First-principles data

## a-SiO2 with an OH site density of 4.1 sites/nm², (2,4-dimethylpentadienyl)(ethylcyclopentadienyl)ruthenium adsorbed on a full inhibitor layer of trimethoxy(propyl)silane (bound by Si(nPr)(OMe)3 + H* → SiC5H13O2* + CH4O; 2.8 per nm²), less one molecule per cell,, in-plane cell area 1.45 nm²
transition-state theory on rev-vdW-DF2//r²SCAN+rVV10 results
remark: not checked against measurements; one patch of a glass that a learned potential made; the slab has a lower form; with estimated vibrations
Arrhenius activation energy of molecular desorption (250 °C): 0.71 eV
log10 of the rate constant of molecular desorption in s⁻¹ (150 °C): 10.5
log10 of the rate constant of molecular desorption in s⁻¹ (250 °C): 12.1

## clean tungsten (110) surface, bis(diethylamino)silane adsorbed on a full inhibitor layer of butanethiol (bound by BuSH → C4H9* + S* + ½ H2; 2.7 per nm²), less one molecule per cell,, in-plane cell area 1.48 nm²
transition-state theory on r²SCAN+rVV10 results
remark: not checked against measurements; with estimated vibrations
Arrhenius activation energy of molecular desorption (250 °C): 3.12 eV
log10 of the prefactor of molecular desorption in s⁻¹ (250 °C): 20.5
log10 of the rate constant of molecular desorption in s⁻¹ (150 °C): -16.7
log10 of the rate constant of molecular desorption in s⁻¹ (250 °C): -9.6
log10 of the rate constant of molecular desorption in s⁻¹ (350 °C): -4.8

## amorphous Si3N4 surface with 4.3 NH2 nm⁻² and 4.3 NH nm⁻², bis(ethylcyclopentadienyl)ruthenium adsorbed on a full inhibitor layer of methanesulfonic acid (bound by MeSO3H + NH2* → CH3SO3* + NH3; 3.4 per nm²), less one molecule per cell,, in-plane cell area 1.16 nm²
transition-state theory on ωB97M-V//r²SCAN+rVV10 results
remark: not checked against measurements; one patch of a glass that a learned potential made; the slab has a lower form; with estimated vibrations
Arrhenius activation energy of molecular desorption (250 °C): 0.91 eV
log10 of the rate constant of molecular desorption in s⁻¹ (150 °C): 7.3
log10 of the rate constant of molecular desorption in s⁻¹ (250 °C): 9.4
log10 of the rate constant of molecular desorption in s⁻¹ (350 °C): 10.8